With hybrid DFT (HSE06), we obtain for Ba2YInAg2S2Se4 in C2/m (+1.5% axial strain along [100] at fixed cross-section) a mean distance to the nearest neighbour of 2.722 Å, a shortest distance from S to its first shell of neighbours of 2.550 Å and a longest distance from S to its first shell of neighbours of 3.150 Å.
With hybrid DFT (HSE06), we obtain for CaAu5Ga2 in Immm (constrained to the CaAu5Si2 lattice) a theoretical band gap of 0.00 eV.
With hybrid DFT (HSE06), we obtain for GaAl2Bi3 in P3m1 (constrained to the GaAl2Sb3 lattice) a theoretical band gap of 0.22 eV.
Calculations on alpha-tetrathiafulvalene (C6H4S4) in P21/c with HSE06+D3(BJ) yield a theoretical band gap of 2.18 eV.
Calculations on MnRu5Sn6 in C2/m with r²SCAN+rVV10 yield a net moment of 0.51 μB/atom.
Calculations on BeZnSi2As4 in I-4 with hybrid DFT (HSE06) yield a lattice constant a of 7.727 Å, a lattice constant b of 10.81 Å, a lattice constant c of 5.463 Å, a density of 4.429 g/cm³ and a mean distance to the nearest neighbour of 2.317 Å.
With DFT (r2SCAN), we obtain for Ca3MgC6 in Pm a lattice constant a of 5.731 Å, a lattice constant b of 4.097 Å, a lattice constant c of 6.720 Å, a density of 2.283 g/cm³, a mean distance to the nearest neighbour of 1.751 Å and a β of the conventional cell of 93.30 °.
Calculations on YbRuS3 in Pnma with DFT-PBEsol yield a volume of 17.2 Å³/atom.